Q: What does r²SCAN+D3(BJ)-ATM give for a neutral Sn interstitial in Sn2Si4C5Ge [P2] (48-atom cell)?
A: The calculated energy gap between occupied and unoccupied states is 0.000 eV.

Task: estimate the DD-r²SCANH result for Rh incorporated on the Nb sublattice in scheelite LaNbO$_4$ (substituted fraction x = 1/8).
Answer: calculated energy gap between occupied and unoccupied states 3.520 eV

Q: What does rMS-RPBEl give for CsMo$_2$O$_8$V [P-3] (remark: doubtful: the run may have ended in a false, metastable or unconverged electronic or spin state)?
A: The calculated energy gap between occupied and unoccupied states is 0.000 eV.

Q: What does HSE03 give for a neutral O vacancy defect in CrF$_5$K$_2$O [C2/c] (36-atom supercell)?
A: The calculated energy gap between occupied and unoccupied states is 2.084 eV, the total spin moment m$_s$ of the cell is 6 μB and the maximum spin magnetic moment on a single atom is 2.491 μB.

Task: estimate the MVS result for a neutral Si vacancy defect (site 3 of 6) in Ge$_2$Si$_3$Sn [Pmm2] (24-atom supercell).
Answer: calculated energy gap between occupied and unoccupied states 0.000 eV

Q: What does DFT-HSE06 give for Ag substituting for Cd in CdGeN2 [I-42d] (10% Ag)?
A: The calculated energy gap between occupied and unoccupied states is 1.048 eV, the total spin moment m$_s$ of the cell is 1 μB and the maximum spin magnetic moment on a single atom is 0.316 μB.

Q: What does DFT-HSE06 give for a neutral Zn-on-N antisite defect in AcN$_4$VZn$_2$ [I-42m] (32-atom supercell)?
A: The calculated energy gap between occupied and unoccupied states is 0.597 eV, the total spin moment m$_s$ of the cell is 1 μB and the maximum spin magnetic moment on a single atom is 0.812 μB.

Task: estimate the DFT-r2SCAN result for Sn incorporated on the Ga sublattice (site 1 of 4) in Ga$_4$In$_4$SSe$_7$ [Cm] (substituted fraction x = 1/8).
Answer: calculated energy gap between occupied and unoccupied states 0.000 eV

Task: estimate the HISS result for Mo substituting for La (site 1 of 2) in cubic La2O3 [Ia-3] (1 in 16).
Answer: calculated energy gap between occupied and unoccupied states 3.092 eV, total spin moment m$_s$ of the cell 3 μB and maximum spin magnetic moment on a single atom 2.139 μB

Task: estimate the PBEsol+D3(BJ) result for Sb substituting for S (site 1 of 3) in Zn8S3Se4Te [Pm] (1 in 6).
Answer: calculated energy gap between occupied and unoccupied states 0.000 eV

Task: estimate the rVV10 result for Mo substituting for Se (site 1 of 2) in epsilon-InSe [P-6m2] (1 in 16).
Answer: calculated energy gap between occupied and unoccupied states 0.000 eV

Task: estimate the DFT (LDA) result for Ge substituting for Ga in InGaPSb [P3m1] (25% Ge).
Answer: calculated energy gap between occupied and unoccupied states 0.000 eV

Task: estimate the DFT-PBEsol result for a neutral H vacancy in BeH2 [I-42d] (48-atom cell).
Answer: calculated energy gap between occupied and unoccupied states 0.820 eV

Q: What does DFT-PBEsol give for Pb$_6$S$_5$Te [P2/m]?
A: The calculated energy gap between occupied and unoccupied states is 0.048 eV.

Task: estimate the BEEF-vdW result for Sb incorporated on the Sn sublattice (next to 3 Ge and 1 Si) in Ge$_7$Si$_7$Sn$_2$ [Pm] (substituted fraction x = 1/4).
Answer: calculated energy gap between occupied and unoccupied states 0.000 eV

Task: estimate the N12 result for Ir_Sn in stannite Cu2HgSnTe4 (1 of 4 replaced).
Answer: calculated energy gap between occupied and unoccupied states 0.000 eV

Q: What does DFT-r2SCAN give for Pb incorporated on the In sublattice (next to 2 P and 2 S) in CuIn$_3$P$_2$S$_2$ [P-4m2] (substituted fraction x = 1/12)?
A: The calculated energy gap between occupied and unoccupied states is 0.000 eV.

Q: What does DFT-HSE06 give for the neutral P self-interstitial in AsIn$_3$PSb [P-4m2] (24-atom supercell)?
A: The calculated energy gap between occupied and unoccupied states is 0.000 eV.

Q: What does DFT-r2SCAN give for Si incorporated on the Ge sublattice in GeHfPt [Pnma] (substituted fraction x = 1/8)?
A: The calculated energy gap between occupied and unoccupied states is 0.000 eV.

Task: estimate the DFT (LDA) result for the neutral Te self-interstitial in Sc$_2$Te$_3$ [C2/m] (30-atom supercell).
Answer: calculated energy gap between occupied and unoccupied states 0.200 eV

Task: estimate the revTPSS result for a neutral N vacancy (next to 2 Al, 2 Ga and 2 Sc) in Sc2Ga3AlN6 [P2/m] (24-atom cell).
Answer: calculated energy gap between occupied and unoccupied states 0.000 eV

Task: estimate the GFN1-xTB (tight binding) result for Ge$_{12}$SbSi$_{19}$ [Cm].
Answer: calculated energy gap between occupied and unoccupied states 0.000 eV

Q: What does DFT-PBEsol give for ε-FeSi [P213]?
A: The calculated energy gap between occupied and unoccupied states is 0.158 eV.

Q: What does DFT-PBEsol give for P incorporated on the Sn sublattice in Sb$_2$SnTe$_4$ [R-3m] (substituted fraction x = 1/4)?
A: The calculated energy gap between occupied and unoccupied states is 0.000 eV.